Calculated properties

According to ωB97M-V//ωB97X-D3(BJ), the gas-phase dissociative electron attachment e⁻ + Zr(SiH3)(OMe)3 → Zr(SiH3)(OMe)2⁻ + OCH3 (remark: not checked against measurements; a ground state's spin is unsure) has a thermochemical threshold energy at 0 K of 4.46 eV.

According to rev-vdW-DF2, the reaction RuF5* + SiH3* → RuF4* + SiH3F* on Ru/Si-terminated CsCl-type RuSi(110) (remark: the saddle has no imaginary mode on a rigid slab; further bonds break past the saddle) has a Ru-F distance in the transition state (breaking bond) of 1.98 Å, a F-Si distance in the transition state (forming bond) of 2.82 Å, a net Bader charge on the adsorbate in the transition state of -1.72 e and a zero-point correction to the forward barrier of 0.02 eV.

At the r2SCAN meta-GGA level, wurtzite AlN co-doped with Mg (8.33% of cation sites) and Zr (8.33% of cation sites) ((0001) film, +3% biaxial strain, one Al40Mg4Zr4N48 SQS) (remark: not checked against measurements) shows a static permittivity perpendicular to c (at fixed strain) of 9.19 and a static permittivity along c (at fixed strain) of 12.40.

According to r²SCAN with HSE06 band edges, Ga on Dy's site in Dy2O3 [Ia-3] (on the 8a site with 6 O neighbours at a mean 2.28 Å) has a zero phonon line (hole capture at charge -2) of 4.25 eV, a relaxation energy (hole capture at charge -2) of 1.43 eV, a mean phonon energy (hole capture at charge -2) of 40 meV, a lower bound on the Huang Rhys factor (hole capture at charge -2) of 36.2, a classical barrier to nonradiative capture (hole capture at charge -2) of 1.39 eV and an emission width at 300 K (hole capture at charge -2) of 0.70 eV.

According to ωB97M(2)//PBE0-D3(BJ), the gas-phase reaction Se(NH2)2 → Se(NH2) + NH2 (remark: not checked against measurements) has a bond dissociation enthalpy at 298 K of 238.7 kJ/mol.

At the RPBE level, TaSi2 [P6222] (remark: not checked against measurements) shows a Schottky defect formation energy per formula unit (defects far apart) of 5.32 eV, an antisite pair formation energy (defects far apart) of 6.14 eV, a Ta Frenkel pair formation energy (defects far apart) of 8.38 eV and a Si Frenkel pair formation energy (defects far apart) of 5.80 eV.

According to ωB97X-D3(BJ), gaseous W(tBu)F5⁺ (doublet, in loosely held pieces, cation of: (tert-butyl)pentafluorotungsten) has a Hirshfeld charge on the W atom of 0.98 e, a least positive Hirshfeld charge on one F atom of -0.21 e, a most positive Hirshfeld charge on one F atom of -0.13 e, a Hirshfeld spin population on the W atom of 0.78, a lowest Hirshfeld spin population on one F atom of 0.01 and a highest Hirshfeld spin population on one F atom of 0.06.

According to HSE06 on r²SCAN geometries, an O atom (bonded to 2 In, 1 Ga and 1 Zn; to 1 In, 1 Ga and 1 Zn without the defect; 3.95 Å from the defect) at an O vacancy holding one H (charge -1; as H on metal; the missing O was bonded to 1 Ga and 2 Zn; nearest metals Ga at 1.8 Å, Zn at 2.1 Å, Zn at 2.6 Å, In at 2.9 Å and Ga at 3.1 Å) in reduced-density amorphous InGaZnO4 (ρ = 5.53 g cm⁻³) (remark: such values missed their lab check; a learned potential made the glass; the structure isn't a minimum in HSE06; it may ionize in a larger cell; metals trap two of the electrons, and in HSE06 such forms are almost never as stable as charge +1; includes a lasting rearrangement of the glass) has a quadrupole coupling C_Q of ¹⁷O of 3.99 MHz.

At the rev-vdW-DF2 level, the band of the C-C stretch of CH bonded to two C and Hf (the higher in wavenumber of 2 such; 2 modes per cell) at the reacting site before the step O-Hf(C5H5)(NMe2)2* → O-HfH(C5H5)(NMe2)* + MeN=CH2 (earlier: HfCp(NMe2)3 binds at O-H and loses NMe2 as HNMe2) on hydroxylated α-cristobalite SiO2(101) (single silanols, 4.9 OH/nm²) (simulation cell of 1.6 nm²) (remark: such values missed their lab check in r2SCAN+rVV10) shows a harmonic wavenumber (intensity-weighted mean) of 1364 cm-1.

According to harmonic transition-state theory on RPBE//rev-vdW-DF2, the elementary step cyclo[CH2CH2CH2CH2CH2]_ads → cyclo[CH2CH2CH2CH2CH]_ads + H_ads at the Si-terminated NiSi2(111) surface has a log10 of the backward rate constant in s⁻¹ (300 °C, per site at unit coverages) of -2.7 and a log10 of the reaction probability per collision from the gas (300 °C) of -19.9.

According to HSE06 on r²SCAN+rVV10 geometries, Sr-doped polar orthorhombic Hf0.5Zr0.5O2 (Pca2₁) with Sr on 3.12% of cation sites and charge-compensating vacancies on 1.56% of O sites ((001) film, 0% biaxial strain, one Zr16Hf15SrO63 SQS) (remark: not checked against measurements) has a calculated band gap (counting any defect levels) of 5.17 eV.

At the RPBE level, a single Co atom adsorbed on Ni(111) at a biaxial strain of −1.5% (remark: the same calculation in r2SCAN+rVV10 missed its lab check on metal adatoms) shows an adsorption energy from the free atom (negative if bound) of -3.087 eV.

According to RPBE//rev-vdW-DF2, the surface reaction Ru(PF2)2(PF3)_ads → Ru(PF2)(PF3)_ads + PF2_ads over Ru(0001) (remark: a ligand is bound by another atom than usual) has an activation barrier from the adsorbed reactant of 0.59 eV.

According to ωB97X-D3(BJ), gaseous [ZnBr2]2 (name: zinc dibromide dimer) has a Hirshfeld charge on each Zn atom of 0.42 e, a least positive Hirshfeld charge on one Br atom of -0.29 e and a most positive Hirshfeld charge on one Br atom of -0.13 e.

At the r2SCAN meta-GGA level, an Y substitutional on Ni in B31 NiSi (remark: not checked against measurements) shows a relaxation volume of 22.6 Å³, a slope of the formation energy with tensile biaxial strain in the (001) plane of -127 meV/% and a slope of the formation energy with tensile strain under uniaxial stress along [100] of -31 meV/%.

At the r²SCAN+rVV10 level, the reaction Si-O + NH3 → Si-NH2 + H-O of one molecule with one Si-O bond in FSG (SiOF) with 7 at.% F (modeled as Si36F8O68) (single typical site: bond length 1.62 Å, Si under attack with 4 O neighbors, departing O with 2 Si neighbors and a bond angle of 141°) (remark: barely checked against measurements; the glass is a bond-switching model; probably about 0.2 eV too low, to judge by coupled cluster on molecules) shows a transition-state energy (relative to the free gas and the empty glass) of 1.45 eV and an activation barrier (from the molecule's lowest state beside the bond) of 1.91 eV.